Computed values

According to r²SCAN+rVV10//rev-vdW-DF2, MoCl5* → MoCl4* + Cl* on Mo(110) already carrying 10.7 × 10¹⁴ O adatoms/cm² (1.12 nm² surface supercell) (remark: the same calculation in rev-vdW-DF2 missed its lab check on clean surfaces' barriers; the layer has a lower arrangement that the search missed; the layer rearranges into a higher form than its reference, and a lower one may exist; the clean surface's value is doubtful; further bonds break past the saddle) has a difference in gas-referenced transition-state energy between the covered and clean surfaces (covered − clean) of 4.31 eV.